In4Cu3Ti [P4/mmm, #123]
functional: r2SCAN meta-GGA
D_calc: 8.323 g/cm3
mean nearest-neighbor separation: 2.838 Å
a-axis length: 4.279 Å
c: 7.603 Å
mean bond length between the In site and its 12 nearest neighbours: 2.917 Å

CaAs3 [C2/m, #12]
functional: WC
density of electronic states g(E) within roughly 0.2 eV on either side of the Fermi level: 0.106 states/eV per atom

AgCsO2 [Pmmm, #47]
functional: SCAN
formation energy: -0.8 eV per atom

Cs3HF2 [P-3m1]
functional: PET-MAD-S 1.6 (machine-learned potential)
elastic stiffness constant C44: 14.22 GPa
Poisson's ratio (Voigt–Reuss–Hill average): 0.263
longitudinal wave speed cL in a polycrystal: 2.713 km/s
polycrystalline transverse sound velocity: 1.539 km/s
elastic-constant Debye temperature TD: 166.7 K

ZnCdSr [P4/nmm, #129]
functional: DFT (PBEsol)
lowest Γ-point phonon frequency excluding acoustic modes (imaginary reported as negative): 71.40 1/cm

AlZn3 [R-3m], +3% biaxial strain in the (0001) plane, other dimensions held
functional: HSE06 hybrid DFT
remark: doubtful: it relaxed to a cell whose proportions differ from the given one's by over 8%
density of electronic states g(E) within roughly 0.2 eV on either side of the Fermi level: 0.251 states/eV per atom
mean Fermi speed: 15.11 10⁵ m/s
strain energy: 13.51 meV atom⁻¹
average in-plane stress (tensile positive): 4.207 GPa

Cd3SeTe2 [I-4m2, #119]
functional: HSE06@PBE
calculated bandgap: 1.3 eV

ordered Ti0.5Zr0.5MoSi [I4mm, #107]
functional: r2SCAN meta-GGA
density of electronic states g(E) within roughly 0.2 eV on either side of the Fermi level: 0.537 states/eV per atom

ordered Ba0.5Ca0.5ZnPb [P-3m1, #164]
functional: DFT (PBEsol)
lowest Γ-point phonon frequency excluding acoustic modes (imaginary reported as negative): 45.92 1/cm

Ge5Si [I-4m2, #119], -0.8% biaxial strain in the (001) plane
functional: DFT (PBEsol)
strain energy: 1.224 meV atom⁻¹
average in-plane stress (tensile positive): -1.113 GPa

Cd2CaRb2O4 [C2/m, #12]
functional: DFT (PBEsol)
K0: 49 GPa

ordered In0.5Ga0.5N [I-42d, #122], +0.5% biaxial strain in the (001) plane
functional: r2SCAN meta-GGA
strain energy: 0.334 meV atom⁻¹
average in-plane stress (tensile positive): 0.944 GPa